Calculated properties

A surface N atom (bonded to H and Si, and to Si of the adsorbate; 0.3 Å below the adsorbate-free surface's top heavy atom) beside reacted SiHMe3 (split into C3H9Si (on N) and H (on Si)) on amorphous Si3N4 with 4.3 NH2 and 4.3 NH per nm² (coverage 0.86 per nm²) was studied in r²SCAN+rVV10 (remark: one small patch, and a learned potential made the glass; the surface is metastable, as it has a lower form; other products may be lower), where its d(N–H) equals 1.01 angstrom, its d(N–Si) equals 1.71 angstrom and its surface–adsorbate N–Si bond length equals 1.73 angstrom.